First-principles data

Compound	Space group	Theory	Remark	Net magnetic moment [μB/atom]
triclinic FeMgO8V2	P-1, No. 2	r2SCAN+U	-	0.00
orthorhombic Cs2Mg3S4	Ibam, No. 72	r2SCAN+rVV10	-	0.00
CsRbSn2I4Br2	P21	r2SCAN+rVV10	-	0.00
tetragonal As3Hf2Si	P-4m2, No. 115	DFT (r2SCAN)	-	0.00
monoclinic MgSeO3·2H2O	P21/c, No. 14	DFT (r2SCAN)	-	0.00
Ba3Y4O9	R32	DFT (r2SCAN)	-	0.00
orthorhombic AsK3Se3W	Pnma, No. 62	r2SCANh	-	0.00
orthorhombic CdRhSn	Fddd, No. 70	DFT (r2SCAN)	-	0.00
KThIr3Ge3	P4/nmm	r2SCAN+rVV10	-	0.00
monoclinic Cs2F3O8Rb3Sr2Ta2	C2, No. 5	DFT (r2SCAN)	-	0.00
CeCoSn2	P21/m	DFT (r2SCAN)	-	0.00
monoclinic Al6Cd2Te11	P21, No. 4	r2SCAN+rVV10	-	0.00
BaCaSiO4	Pnma	hybrid DFT (HSE06)	-	0.00
tetragonal AsCu2Li4S8Sb	P-4, No. 81	DFT (r2SCAN)	-	0.00
orthorhombic Be8Hf9Te8	Pmm2, No. 25	r2SCAN+rVV10	-	0.00
monoclinic Br12Sc2Sn3	P21/m, No. 11	r2SCAN+rVV10	-	0.00
Ta19Nb4TlBi	P4mm	DFT (r2SCAN)	-	0.00
tetragonal AgBe2InSe4	I-4, No. 82	hybrid DFT (HSE06)	-	0.00
orthorhombic Ca4O16Sc7Zr	Pmc21, No. 26	DFT (r2SCAN)	-	0.00
cubic Ca3CdO4	Pm-3m, No. 221	DFT (r2SCAN)	-	0.00
rhombohedral CaO4U	-	hybrid DFT (HSE06)	-	0.00
orthorhombic GeNi2O4	Pnma, No. 62	r2SCAN+U	-	0.00
cubic Ba6Mg23	Fm-3m, No. 225	DFT-PBEsol	the magnetic order is undecided	0.03
Sc2Fe	P-1	DFT (r2SCAN)	the magnetic order is undecided	0.00
hexagonal Nb2Se3	P-62c, No. 190	r2SCAN+rVV10	-	0.00
trigonal O2Ti	P321, No. 150	DFT (r2SCAN)	-	0.00
triclinic B8C8Nd7S3SeTe	P1, No. 1	r2SCAN+rVV10	4f moments left out	0.00
triclinic H6N4O13	P1, No. 1	r2SCAN+rVV10	-	0.00
Ta2Te3Se	Cm	r2SCAN+D4	-	0.00
monoclinic F16HgO16P8TcTl6	C2/m, No. 12	r2SCAN+rVV10	the magnetic order is undecided	0.10
monoclinic NTiZr4	C2/c, No. 15	DFT (r2SCAN)	-	0.00
Ba2PtSi2O7	P-421m	r2SCAN+rVV10	-	0.00